DFT results

| formula | symmetry | case | theory | remark | result |
|---|---|---|---|---|---|
| layered LiMoO2 | R-3m | - | RPBE+SOC | - | D(E) averaged from about 0.2 eV below to about 0.2 eV above EF 0.250 states/eV per atom; average Fermi velocity 6.616 10⁵ m/s |
| GaIn₂As₂Sb | Imm2, No. 44 | biaxially strained by +0.75% in the (001) plane | MACE-MPA-0 (machine-learned potential) | - | strain energy Es 0.563 meV/atom; average of the two in-plane principal stresses (tension taken as positive) 0.401 GPa |
| Pd2GeSi | P4/mmm | - | MACE-MPA-0 (machine-learned potential) | doubtful: it relaxed to a cell whose proportions differ from the given one's by over 8% | frequency of the lowest Γ-point optical mode (negative values denote imaginary frequencies) -35.89 cm⁻¹ |
| B₂NAs | R3m, No. 160 | - | PBEsol | - | D(E) averaged from about 0.2 eV below to about 0.2 eV above EF 0.058 states/eV per atom |